BeSe (beryllium selenide) (P-3m1)
functional: r²SCAN+rVV10 shifted to the HSE06 gap
index of refraction at 589 nm for light polarized perpendicular to the c-axis: 2.38
refractive index nc at 589 nm: 2.35

ScTiAu4 (P4/mmm)
functional: r²SCAN
plasma energy ħω_p: 2.86 eV
rms Fermi velocity ⟨v_F²⟩^(1/2): 4.19 ×10⁵ m/s
bulk resistivity × electron mean free path: 27.8 ×10⁻¹⁶ Ω m²
lowest plasma frequency ωp: 1.15 eV
ωp,max: 3.41 eV
resistivity–mean free path product along the best axis: 19.9 ×10⁻¹⁶ Ω m²

Rb2CaTa2O7 (I4/mmm)
functional: r²SCAN shifted to the HSE06 gap
E_onset (direct absorption, α = 1/μm): 4.80 eV
calculated excess of the optical onset over the energy gap: 1.20 eV
E_onset (direct absorption, α = 10/μm): 5.41 eV
direct-transition absorption coefficient α(589 nm): 0.00 per μm
limiting efficiency of a 0.5-micrometre-thick solar cell based on the direct absorption spectrum: 0.0 %

C20H8NiS12 (P-1)
functional: r²SCAN+rVV10
average Bader volume per Ni atom: 14.0 Å^3
average Bader volume per C atom: 10.3 Å^3
average Bader volume per H atom: 6.8 Å^3
average Bader volume per S atom: 24.2 Å^3